Calculated properties

Crystal; Space group; Case; Method; Remark; Surface energy σ [J/m2]
α-zinc chloride(110) slab; -; 7.8 Å film; PBE+D3; doubtful: it includes the strain energy of another functional's geometry; 0.3
Ru3Co intermetallic; C2/m; (001) surface plane, 4.6 Å film; r²SCAN; doubtful: it includes the strain energy of another functional's geometry; 2.9
GeSiO4(010) slab; P21/c; 4.3 Å film; PBE+D3(BJ); doubtful: it includes the strain energy of another functional's geometry; 1.2
ZnInAlO4; R3m; (11-20) surface, 6.6 Å film; WC; doubtful: it includes the strain energy of another functional's geometry; 1.3
platinum silicide Pt2Si3; P63/mmc; (0001) surface plane, 6.0 Å film; GGA-PBE; -; 1.2
nickel monophosphide(010) slab; Pbca; 3.4 Å film; GGA-PBEsol; -; 0.9
wurtzite copper(I) chloride(11-20) slab; -; 7.4 Å film; GGA-PBEsol; -; 0.1
hafnium oxide(001) slab; Pbca; 10.1 Å film; MACE-MPA-0 (machine-learned potential); -; 1.5
SiGe2N4(010) slab; P21/m; 4.5 Å film; GGA-PBEsol; -; 2.5
Re2SiGe(100) slab; P21; 4.9 Å film; GGA-PBEsol; doubtful: it includes the strain energy of another functional's geometry; 1.9
L12 MnPt3; Pm-3m; (111) surface, 15.6 Å film; r²SCAN; doubtful: it includes the strain energy of another functional's geometry; 1.8
potassium platinum hydride K2PtH4; I4/mmm; (100) surface plane, 5.7 Å film; DFT-LDA; doubtful: it includes the strain energy of another functional's geometry; 0.3